DFT results

Q: What does DFT (PBEsol) give for TiTaCN [R-3m, no. 166]?
A: The volume is 10 Å³/atom.

Task: estimate the DFT (r2SCAN) result for SrBi2O6 [P-31m, no. 162] (+4.5% biaxial strain in the (10-10) plane, other dimensions held) (remark: without LO-TO splitting).
Answer: highest zone-center phonon frequency 541 cm-1

Q: What does hybrid DFT (HSE06) give for Mg2Sn2PAs3 [C2, no. 5]?
A: The volume is 27 Å³/atom.

Q: What does DFT (PBEsol) give for TaHf2AlB8 [P6/mmm, no. 191]?
A: The density of states within about 0.4 eV of the Fermi level is 0.174 states/eV per atom, the shear modulus (Hill average) is 173.8 GPa, the Young's modulus (Hill average) is 421.9 GPa, the elastic constant C11 is 598.4 GPa, the elastic constant C12 is 80.11 GPa and the elastic constant C13 is 112.0 GPa.

Q: What does HSE06+D3(BJ) give for Sb2OSe2 [C2/m]?
A: The volume is 22 Å³/atom.

Task: estimate the DFT-LDA result for Hf2PdIr [Fm-3m, no. 225] (on the lattice of Hf2MnIr) (remark: doubtful).
Answer: mean Fermi velocity 5.434 10⁵ m/s

Task: estimate the MACE-MPA-0 (machine-learned potential) result for YScNi2Al4 [Amm2].
Answer: bulk modulus 88 GPa

Q: What does hybrid DFT (HSE06) give for Y4AsP2Te [Cmmm]?
A: The lowest optical phonon at the zone centre (negative if imaginary) is 90.84 cm⁻¹.

Q: What does DFT-LDA give for AlAsSiSe [P3m1]?
A: The volume is 23 Å³/atom.

Task: estimate the PET-OMAD-S (machine-learned potential) result for Heusler HfRu2Sn [Fm-3m, no. 225].
Answer: longitudinal speed of sound in a polycrystal 5.336 km/s, transverse speed of sound in a polycrystal 3.063 km/s and elastic Debye temperature 400.9 K

Q: What does DFT (PBEsol) give for Ru2Al [P-3m1, no. 164] (remark: not the ground state)?
A: The formation energy is -0.2 eV/atom.

Task: estimate the DFT (PBEsol) result for Ga2Al3As3Sb2 [Imm2] (+3% biaxial strain in the (001) plane) (remark: without LO-TO splitting).
Answer: highest zone-center phonon frequency 343 cm-1